DFT results

With HSE06 on r²SCAN geometries, we obtain for Sn on Si's site at the threading edge (a-type) dislocation in SiC in P63mc (4H polytype, Burgers vector 1/3⟨11-20⟩, line along [0001], glide plane (1-100), lowest core structure found, one defect per 10.1 Å of line) (remark: not checked against measurements) a thermodynamically stable defect charge state at the core, midgap Fermi level of 0.00 e and a stable q (bulk site, E$_F$ − E$_V$ = E$_g$/2) of 0.00 e.
With HSE06 on r²SCAN geometries, we obtain for Be on an interstitial site at the Shockley partial with a 90° angle between Burgers vector and dislocation line in Si in Fd$\bar{3}$m (Burgers vector 1/6⟨112⟩, line along ⟨110⟩, glide plane (111), core structure: glide set, with the single-period reconstruction, one defect per 15.4 Å of line) (remark: not checked against measurements) a thermodynamically stable defect charge state at the core, midgap Fermi level of 0.00 e, a stable q (bulk site, E$_F$ − E$_V$ = E$_g$/2) of 1 e, a charge transition level ε(+2/+1) at the dislocation core, relative to the bulk VBM of 0.26 eV, a charge transition level ε(+1/0) at the dislocation core, relative to the bulk VBM of 0.30 eV, a +2/+1 charge-state transition energy in the bulk crystal, away from the dislocation, referenced to the bulk valence band edge of 0.42 eV and a +1/0 charge-state transition energy in the bulk crystal, away from the dislocation, referenced to the bulk valence band edge of 0.89 eV.
With HSE06 on r²SCAN geometries, we obtain for Ga-site Ge at the 90° As-core Shockley partial in GaAs in F$\bar{4}$3m (Burgers vector 1/6⟨112⟩, line along ⟨110⟩, glide plane (111), core structure: glide set, with the double-period reconstruction, one defect per 16.0 Å of line) (remark: not checked against measurements) a thermodynamically stable defect charge state at the core, midgap Fermi level of -1 e and a stable q (bulk site, E$_F$ − E$_V$ = E$_g$/2) of 1 e.